bare TiN(100) versus amorphous Al2O3 with 7.2 OH per nm², initial uptake of bis(tert-butylimido)bis(dimethylamido)molybdenum with no inhibitor, precursor at 10 Pa
functional: transition-state theory on rev-vdW-DF2//r²SCAN+rVV10 (no better than guessing on published processes)
remark: this method missed its lab check on sticking probabilities; first steps on ideal surfaces, not a film's selectivity; one patch of a glass that a learned potential made; the limits are for a further step that takes 1 s or no time; the slab has a lower form; this approach missed its lab check on selectivity; uptake on TiN(100) may be too high
lower limit of log10 of the uptake rate on TiN(100) over that on Al2O3 (250 °C): 0.3
lower limit of log10 of the uptake rate on TiN(100) over that on Al2O3 (350 °C): 1.8
upper limit of log10 of the uptake rate on TiN(100) over that on Al2O3 (250 °C): 1.6
upper limit of log10 of the uptake rate on TiN(100) over that on Al2O3 (350 °C): 2.8